According to r²SCAN+rVV10, PaRb₃S₆Sr₂ [C2/m, monoclinic] has a calculated least direct gap of 2.38 eV and a calculated band gap with spin-orbit coupling of 2.26 eV.
According to r²SCAN, Ta4Ni2N [Fd-3m] has an electrons per atom (filled shells, Ta 5d) of 3.9, a band centre from the Fermi level (filled shells, Ta 5d) of -2.59 eV, an electrons per atom (filled shells, Ni 3d) of 8.8, a band centre from the Fermi level (filled shells, Ni 3d) of -2.31 eV, an electrons per atom (filled shells, N 2p) of 4.1 and a band centre from the Fermi level (filled shells, N 2p) of -6.49 eV.
At the r²SCAN level, Ru₂Si [Pnma, orthorhombic] shows an interband ε2 (3 eV) of 20 and an interband ε2 (5 eV) of 8.8.
According to r²SCAN+rVV10 shifted to the HSE06 gap, RbSrTmBr6 [P-31c] has a refractive index at long wavelengths of 1.71, an electronic permittivity of 2.92, a refractive index at 589 nm of 1.74, a birefringence at long wavelengths of 0.012, a birefringence at 589 nm of 0.013 and a Abbe number of 33.
According to r²SCAN+U, CoV₂O₆·4H₂O [C2/c, monoclinic] has an energy above hull of 8 meV/atom and a density of 2.56 g/cm³.
According to r²SCAN, Ir₂La₅Pt₂ [Cmce, orthorhombic] has an interband ε2 (3 eV) of 14 and an interband ε2 (5 eV) of 8.5.
At the r²SCAN level, CaCu₂GaGe [Imm2, orthorhombic] shows a plasma frequency of 5.50 eV, a rms Fermi velocity of 7.50 ×10⁵ m/s, a resistivity times mean free path of 12.9 ×10⁻¹⁶ Ω m², a lowest plasma frequency of 4.78 eV, a highest plasma frequency of 6.22 eV and a resistivity times mean free path along best axis of 11.4 ×10⁻¹⁶ Ω m².
At the r²SCAN+U+rVV10 level, Cl₈CsCuMn₂ [P3̄, trigonal] shows an energy above hull of 83 meV/atom and a density of 3.23 g/cm³.
According to r²SCAN, Mo₅W₃ [Cmmm, orthorhombic] has a colour CIELAB (L*) of 80, a colour CIELAB (a*) of 0.00, a colour CIELAB (b*) of -1 and a colour CIELAB (C*) of 1.
At the r²SCAN+rVV10 level, BiLa₆P₂Te₃ [C2/m, monoclinic] shows a states at Fermi level with spin-orbit coupling of 0.38 per eV per atom.
At the r²SCAN shifted to the HSE06 gap level, CaMnS₃Sr [Pnma, orthorhombic] shows a refractive index at 589 nm (along a) of 2.34, a refractive index at 589 nm (along b) of 2.39 and a refractive index at 589 nm (along c) of 2.35.
According to r²SCAN, Ag₂BaSr₂ [P2₁/m, monoclinic] has a nearest neighbours (Ag–Ag) of 3.01 Å, a nearest neighbours (Sr–Ag) of 3.27 Å and a nearest neighbours (Ba–Ag) of 3.35 Å.
At the r²SCAN level, CaMn3P2 [C2/m] shows a states at the Fermi level of 0.28 per eV per atom.
According to r²SCAN, CoCr₃P₄ [Pm, monoclinic] has a field gradient Vzz (Co) of 1.71 ×10²¹ V/m², a field gradient's asymmetry (Co) of 0.75, a quadrupole coupling size (Co) of 17.4 MHz and a highest NQR line (Co) of 3.49 MHz.
At the r²SCAN level, CrCuNi₄ [P4/mmm, tetragonal] shows a mean Bader basin volume (Cr) of 10.3 Å³, a mean Bader basin volume (Ni) of 11.2 Å³ and a mean Bader basin volume (Cu) of 10.8 Å³.
According to r²SCAN+U+rVV10, Cl₆MnSc [C2, monoclinic] has an electron mass (at 7° from [101]) of 2.3 m_e, an electron mass (along b) of 3.5 m_e and an electron mass (at 7° from [10−1]) of 3.7 m_e.
According to r²SCAN, IrMoRhRu [Pmmm, orthorhombic] has a reflectance (450 nm) of 70 %, a reflectance (550 nm) of 69 %, a reflectance (633 nm) of 70 % and a reflectance (650 nm) of 70 %.
According to r²SCAN+U, O₁₇Rb₄Si₄U₃ [C2/m, monoclinic] has a mean Bader basin volume (Rb) of 27.8 Å³, a mean Bader basin volume (U) of 16.2 Å³, a mean Bader basin volume (Si) of 2.8 Å³ and a mean Bader basin volume (O) of 17.7 Å³.
At the r²SCAN level, Cu₄MgTiZn₂ [P4/mmm, tetragonal] shows a states at the Fermi level per eV per atom of its element (Ti 3d) of 1.69, a states at the Fermi level per eV per atom of its element (Cu 3d) of 0.11 and a states at the Fermi level per eV per atom of its element (Zn 3d) of 0.009.
At the r²SCAN level, BaCu3 [P63/mmc] shows a width of hyperbolic range of 0.00 eV and a mean interband ε2 from 800 to 2500 nm of 39.
At the r²SCAN level, Ag₂IrLa₆ [P2₁/c, monoclinic] shows an electrons per atom (filled shells, La 5d) of 2.2, a band centre from the Fermi level (filled shells, La 5d) of -1.49 eV, an electrons per atom (filled shells, La 4f) of 0.1, a band centre from the Fermi level (filled shells, La 4f) of -1.65 eV, an electrons per atom (filled shells, Ir 5d) of 7.9 and a band centre from the Fermi level (filled shells, Ir 5d) of -3.21 eV.
According to r²SCAN+U, ZnMnF6 [P-31c] has a site moments (Mn) of 2.51 μB.
According to r²SCAN, Mo15Se19 [P63/m] has an electrons per atom (filled shells, Mo 4d) of 5.2, a band centre from the Fermi level (filled shells, Mo 4d) of -2.44 eV, an electrons per atom (filled shells, Se 4p) of 4.3 and a band centre from the Fermi level (filled shells, Se 4p) of -3.13 eV.
According to r²SCAN+rVV10, C₁₀H₆N₂O₄Se₂ [P2₁/c, monoclinic] has an electrons per atom (filled shells, C 2p) of 2.3, a band centre from the valence band top (filled shells, C 2p) of -6.11 eV, an electrons per atom (filled shells, H 1s) of 0.6, a band centre from the valence band top (filled shells, H 1s) of -5.77 eV, an electrons per atom (filled shells, O 2p) of 4.6 and a band centre from the valence band top (filled shells, O 2p) of -4.35 eV.
At the r²SCAN level, As₄MgRh₃Sr₂ [P4̄m2, tetragonal] shows a shear modulus of 39.5 GPa, a Young's modulus of 105 GPa, a Poisson ratio of 0.32, a density of 6.83 g/cm³, a hydrostatic bulk modulus of 97.9 GPa and a universal anisotropy index of 0.29.
According to r²SCAN, AgCNaO₃ [C2/c, monoclinic] has a mean Bader basin volume (Na) of 8.8 Å³, a mean Bader basin volume (Ag) of 18.2 Å³, a mean Bader basin volume (C) of 3.0 Å³ and a mean Bader basin volume (O) of 15.5 Å³.
At the r²SCAN+U level, CsF₄V [P2/c, monoclinic] shows an energy above hull of 0.0 meV/atom and a density of 4.35 g/cm³.
According to r²SCAN, Ag₂Sn₃Sr₂ [C2/m, monoclinic] has a reflectance (450 nm) of 53 %, a reflectance (550 nm) of 57 %, a reflectance (633 nm) of 58 % and a reflectance (650 nm) of 59 %.
At the r²SCAN level, AlNi₃Zn₂ [P4/mmm, tetragonal] shows a bulk modulus of 171 GPa.
According to r²SCAN, CuRhSr₂Zn₆ [Fm3̄m, cubic] has a unscreened plasma energy of free electrons of 3.51 eV, a lowest plasmon of 11.31 eV, a sunlight absorbed by an opaque piece of 49 %, a daylight through a 10 nm film of 31 % and a mean interband ε2 from 800 to 2500 nm of 23.
According to r²SCAN, AgSe₂V [Pbcm, orthorhombic] has a volume of 21.2 Å³/atom.
At the r²SCAN level, MgPtTiZn [F4̄3m, cubic] shows a mean Bader charge (Mg) of 1.55 e, a mean Bader charge (Ti) of 1.25 e, a mean Bader charge (Pt) of -2.53 e and a mean Bader charge (Zn) of -0.27 e.